{"compound": "rutile SnO₂", "space_group": "P4₂/mnm", "system": "Ru substitutional on Sn (Ru_Sn), charge 0, spin 1, about D2h symmetry, nucleus: Ru with 6 O at 1.98 to 2.01 Å, part of the defect and with the most spin", "method": "r2SCAN on HSE06 geometries", "remark": "transition-metal guests' couplings missed their lab check; the orbital term is left out, and may be large", "¹⁰¹Ru isotropic hyperfine constant [MHz]": 81.2, "b(¹⁰¹Ru) [A∥ = a + 2b] [MHz]": -17.2}